First-principles data

OH-terminated amorphous HfO₂ (6.7 OH nm⁻²), surface Hf atom (bonded to 6 O, and to S of the adsorbate; 3.3 Å below the adsorbate-free surface's top heavy atom) beside intact adsorbed EtSH, coverage 0.84 per nm² by r²SCAN ΔSCF on r²SCAN+rVV10 geometries (remark: its lab check passed, but had no case like this; one small patch, and a learned potential made the glass; less sure for a transition metal in a compound) => core-level Hf 4f7/2 binding-energy shift (relative to the substrate's own line) 0.21 eV, initial-state part of the Hf 4f7/2 shift (relative to the substrate's own line) 0.18 eV, final-state (screening) part of the Hf 4f7/2 shift (relative to the substrate's own line) 0.03 eV